Computed values

Q: What does r²SCAN give for the Rh-Pd-Al compound RhPdAl$_2$ (space group Fm-3m, cubic)?
A: The cell volume per atom is 14 Å^3/atom.

Q: What does r²SCAN give for Ba9Pb16Zr8O25Se2S14 (space group I4/mmm)?
A: The calculated direct gap E$_g$^dir is 0.70 eV.

Q: What does r²SCAN give for the (100) surface of TlV3O8 (space group P21/m)?
A: The ionization potential is 7.0 eV.

Task: estimate the r²SCAN result for the Hf-Fe-Ga compound Hf$_6$Fe$_{16}$Ga$_7$ (space group I4/mmm, tetragonal).
Answer: formation energy -0.2 eV per atom

Task: estimate the Boltzmann equation in r2SCAN, with Sn's mass set to 178.5 result for La$_2$O$_5$S$_2$Sn$_2$ (space group I4/mmm, tetragonal) (temperature: 300, mass of: Sn, mass: 178.5).
Answer: mean phonon Γ/ω at 300 K (r2SCAN BTE, atomic mass of one species altered) 12.4 %

Q: What does r2SCAN+rVV10 give for barium silver phosphide (BaAg$_2$P$_4$) (space group Fddd, orthorhombic)?
A: The modulus of rigidity (G) is 30 GPa and the Young's modulus (Y) is 79 GPa.

Task: estimate the r²SCAN result for praseodymium iron aluminum nitride (Pr$_2$FeAlN$_4$) (space group P2$_1$/m, monoclinic).
Answer: volumetric mass density 6.46 g/cc and signed distance to the hull of all other phases (positive above) 109 meV atom⁻¹

Task: estimate the HSE06, with r2SCAN's spin-orbit correction result for arsenic(V) oxide (space group P2$_1$/c, monoclinic).
Answer: calculated energy gap of the photodiode's absorbing layer 3.28 eV